Computed values

| compound | space group | functional | result |
|---|---|---|---|
| MoN4Sc4 | P4mm | r²SCAN | net magnetic moment 0.00 μB/atom |
| B2Ir3Pa | P6/mmm | r²SCAN | density 16.93 g/cm³; energy above competing phases -36 meV/atom; cohesive energy 7.40 eV/atom; states at Fermi level 0.25 per eV per atom |
| CoInPd14Th4(001) | C2/m | r²SCAN | surface energy 1.24 J/m2 |
| F7LaRu | P2_1/c | r²SCAN+rVV10 | volume 13.2 Å³/atom |